{"compound": "NiCu3Te3Se", "space_group": "R3m", "method": "r²SCAN", "compression modulus [GPa]": 31}
{"compound": "MnCu2SiS4", "space_group": "I-42m", "method": "HSE", "compression modulus [GPa]": 75}
{"compound": "Cu2SrSiS4", "space_group": "I-42m", "method": "PET-OMAD-S (machine-learned potential)", "compression modulus [GPa]": 62}
{"compound": "AuScBaTe3", "space_group": "Cmcm", "method": "GGA-PBEsol", "compression modulus [GPa]": 44}
{"compound": "Pt2PdTa3", "space_group": "P4/mmm", "method": "r²SCAN", "compression modulus [GPa]": 250}
{"compound": "Y3AlSe2", "space_group": "Immm", "method": "GGA-PBEsol", "compression modulus [GPa]": 72}
{"compound": "ZnAl2Ga2RuSc3", "space_group": "Amm2", "method": "PET-MAD-S 1.6 (machine-learned potential)", "compression modulus [GPa]": 88}
{"compound": "Zn11Ca3", "space_group": "Immm", "method": "SevenNet-0 (machine-learned potential)", "compression modulus [GPa]": 51}